r²SCAN+rVV10 gives C₁₆H₂₃N₃O₆ (P1, No. 1) an electron density-of-states effective mass of 5.5 m_0, an effective conduction band density of states (300 K) of 3.2e+20 cm⁻³, an E_CB2 − E_CB1 of 0.99 eV, a hole effective mass of 7.7 m_0, a DOS effective mass m*_DOS (holes) of 6.1 m_0 and an effective density of states in the valence band at 300 K of 3.7e+20 cm⁻³.
r²SCAN+rVV10 predicts that TlNaCs₂Sb₂ (Ibam, No. 72) has an electron density-of-states effective mass of 0.91 m_0, an effective conduction band density of states (300 K) of 2.2e+19 cm⁻³, an E_CB2 − E_CB1 of 0.52 eV, a hole effective mass of 0.65 m_0, a DOS effective mass m*_DOS (holes) of 0.84 m_0 and an effective density of states in the valence band at 300 K of 1.9e+19 cm⁻³.
r²SCAN+rVV10 gives NaAg2HfF8 (P2/m) an electron density-of-states effective mass of 28 m_0, an effective conduction band density of states (300 K) of 3.7e+21 cm⁻³, a separation between the lowest conduction band and the next one of the same spin of 2.94 eV, a hole effective mass of 43 m_0, a DOS effective mass m*_DOS (holes) of 23 m_0 and an effective density of states in the valence band at 300 K of 2.7e+21 cm⁻³.
r²SCAN+rVV10 predicts that UAgKS₃ (Cmcm, No. 63) has an electron density-of-states effective mass of 4.0 m_0, an effective conduction band density of states (300 K) of 2e+20 cm⁻³, a separation between the lowest conduction band and the next one of the same spin of 0.19 eV, an E_CBM(opposite spin) − E_CBM of 1.16 eV, a hole effective mass of 5.6 m_0 and a DOS effective mass m*_DOS (holes) of 4.1 m_0.
r²SCAN+rVV10 gives Ca₄GeSe₅ (I4, No. 79) an electron density-of-states effective mass of 1.0 m_0, an effective conduction band density of states (300 K) of 2.6e+19 cm⁻³, an E_CB2 − E_CB1 of 0.46 eV, a hole effective mass of 0.82 m_0, a DOS effective mass m*_DOS (holes) of 2.6 m_0 and an effective density of states in the valence band at 300 K of 1e+20 cm⁻³.
r²SCAN+rVV10 predicts that C₆H₆CrN₄S₂ (P2₁2₁2₁, No. 19) has an electron density-of-states effective mass of 3.5 m_0, an effective conduction band density of states (300 K) of 1.6e+20 cm⁻³, a separation between the lowest conduction band and the next one of the same spin of 0.00 eV, a DOS effective mass m*_DOS (holes) of 18 m_0, an effective density of states in the valence band at 300 K of 2e+21 cm⁻³ and an energy separation to the next valence band of the same spin of 0.00 eV.
DFT (r2SCAN) predicts that PaCrPdO₆ (P-31c, No. 163) has an electron density-of-states effective mass of 3.1 m_0, an effective conduction band density of states (300 K) of 1.4e+20 cm⁻³, a separation between the lowest conduction band and the next one of the same spin of 0.10 eV, a hole effective mass of 8.1 m_0, a DOS effective mass m*_DOS (holes) of 8.4 m_0 and an effective density of states in the valence band at 300 K of 6.1e+20 cm⁻³.
DFT (r2SCAN) gives Ba3ZnON2 (P4/mmm) an electron density-of-states effective mass of 1.1 m_0, an effective conduction band density of states (300 K) of 3e+19 cm⁻³, an E_CB2 − E_CB1 of 0.00 eV, a hole effective mass of 0.91 m_0, a DOS effective mass m*_DOS (holes) of 2.4 m_0 and an effective density of states in the valence band at 300 K of 9.5e+19 cm⁻³.